Simulation summary

orthorhombic CO<sub>2</sub> [Cmce], pressurized to 2 GPa by optB86b-vdW → lowest optical phonon at the zone centre (negative if imaginary) 83.03 cm⁻¹
monoclinic ZrMoWO<sub>8</sub> [Cm], +1.5% [010] uniaxial strain, lateral dimensions fixed by HSE (remark: doubtful) → hole mass (harmonic mean over directions) 1.908 m_e
MgZnS2 [P1], P1 order by GGA-PBEsol → volume 20.8 Å³/atom
cubic ordered In<sub>0.5</sub>Ga<sub>0.5</sub>As [Fd-3m] by OFR2 → density of states within about 0.4 eV of the Fermi level 0.548 states/eV per atom
chalcopyrite CuGaSe2 [I-42d], +1.6% biaxial strain in the (110) plane by HSE → onset of strong absorption (10 per μm) 2.647 eV, reflectance at 589 nm 24.27 %, refractive index at 589 nm 2.931, extinction coefficient at 589 nm 0.164, refractive index at 193 nm 2.381, extinction coefficient at 193 nm 1.679; vs observed: unstrained CuGaSe2 (I-42d): refractive index = 2.97 (single crystal, at 810 nm)
tetragonal Fe<sub>2</sub>Ni<sub>12</sub>InGa [I4/mmm] by PET-OMat-S (machine-learned potential) (remark: without LO-TO splitting) → top optical phonon 286 cm-1
orthorhombic Sr<sub>2</sub>Cu<sub>3</sub>O<sub>5</sub> [Cmmm] by SevenNet-0 (machine-learned potential) → volume 13.6 Å³/atom
cubic V<sub>3</sub>CuN [Pm-3m], fixed Co<sub>3</sub>CuN cell by HSE → bulk modulus 337 GPa
trigonal CoPt [P-3m1], (0001) biaxial strain, ε = +0.5% by DFT-LDA → calculated band gap 0.00 eV; vs observed: unstrained CoPt (P4/mmm): band gap = 0 eV (metallic, no gap)
tetragonal ReFe<sub>4</sub>Co<sub>4</sub>Ni [P4mm] by PBEsol+DMFT → largest lasting moment of a d shell in the paramagnet 2.275 μB, largest instantaneous moment of a d shell 2.603 μB
IrSbTe [P21/c] by PET-MAD-S 1.6 (machine-learned potential) → bulk modulus 114 GPa
monoclinic TaNb<sub>2</sub>Se<sub>6</sub>H<sub>3</sub> [Cm], ordered, space group Cm, 67% unlike pairs by HSE06+D3 → lattice constant a 5.875 Å, lattice constant b 10.18 Å, lattice constant c 6.971 Å, density 7.004 g/cm³, mean distance to the nearest neighbour 2.286 Å
Zn8S5Se2Te [P3m1], -1.5% biaxial strain in the (0001) plane by PET-OMAD-S (machine-learned potential) → volume 20.6 Å³/atom
rhombohedral Sc<sub>3</sub>In<sub>3</sub>TiSe<sub>8</sub> [R-3m] by MACE-MPA-0 (machine-learned potential) → energy of formation -1.18 eV/atom
monoclinic LaAu<sub>2</sub>GaO<sub>4</sub> [C2/m] by optPBE-vdW (remark: doubtful) → hole mass (harmonic mean over directions) 0.724 m_e
Ta2VWN4 [P3m1] by PBEsol+DMFT → calculated band gap 0.00 eV
rhombohedral KAgC<sub>2</sub>N<sub>2</sub> [R-3m] by WC → hole mass (harmonic mean over directions) 3.287 m_e
orthorhombic Bi<sub>2</sub>O<sub>2</sub>S [Pnnm], +1.5% equibiaxial strain in (100), other strain components zero by rSCAN → calculated band gap 1.31 eV
tetragonal BePbN<sub>2</sub> [I-42d] by r²SCAN → elastic constant C13 105.5 GPa, elastic constant C33 211.6 GPa, elastic constant C44 111.5 GPa, Poisson's ratio (Hill average) 0.257, longitudinal speed of sound in a polycrystal 5.501 km/s, transverse speed of sound in a polycrystal 3.144 km/s
tetragonal BaLaC [P4/nmm] by GGA-PBEsol → volume 29.6 Å³/atom
orthorhombic YNiO<sub>3</sub> perovskite by r²SCAN → net moment 0.20 μB/atom
orthorhombic USn<sub>2</sub> [Cmmm] by r²SCAN → net moment 0.86 μB/atom
tetragonal TaIr<sub>2</sub>Al<sub>5</sub> [I4/mmm] by AM05 → density of states within about 0.2 eV of the Fermi level 0.154 states/eV per atom
Ca4Zn2N2BiSb [P4/mmm], P4/mmm order with 100% unlike pairs by DFT-LDA → density of states within about 0.4 eV of the Fermi level 0.129 states/eV per atom
perovskite ScVO<sub>3</sub>, uniaxial strain ∥ [010]: +1% by GGA-PBEsol → largest spin moment on one atom 1.509 μB, energy relative to the unstrained cell 0.575 meV/atom, uniaxial stress, positive in tension 1.819 GPa
trigonal Nb<sub>2</sub>CN [P-3m1], (10-10) biaxial strain, ε = +1.5% by DFT-LDA → density of states within about 0.4 eV of the Fermi level 0.414 states/eV per atom
hexagonal VPtAl [P6<sub>3</sub>/mmc], NSP calculation by GGA-PBEsol → lattice constant a 4.353 Å, lattice constant c 5.154 Å, density 10.72 g/cm³, mean distance to the nearest neighbour 2.534 Å
cubic Rb<sub>2</sub>AuRhF<sub>6</sub> [Fm-3m] by r²SCAN → volume 16.7 Å³/atom
monoclinic TaAlSi [P2<sub>1</sub>/m], (010) biaxial strain, ε = +1.5% by GGA-PBEsol → volume 15.5 Å³/atom
cubic TiWCo<sub>6</sub> [Fm-3m] by vdW-DF2 → density of states within about 0.2 eV of the Fermi level 1.032 states/eV per atom, shear modulus (Hill average) 119.7 GPa, Young's modulus (Hill average) 302.2 GPa, elastic constant C11 327.0 GPa, elastic constant C12 154.1 GPa, elastic constant C44 148.9 GPa
tetragonal LiLa<sub>2</sub>CuO<sub>2</sub>S<sub>2</sub> [P-4m2] by HSE → calculated smallest direct gap 3.402 eV, hole mass (harmonic mean over directions) 0.767 m_e
orthorhombic HfZr<sub>2</sub>N [Cmc2<sub>1</sub>], (010) biaxial strain, ε = -4.5% by DFT-LDA → density of states within about 0.2 eV of the Fermi level 0.678 states/eV per atom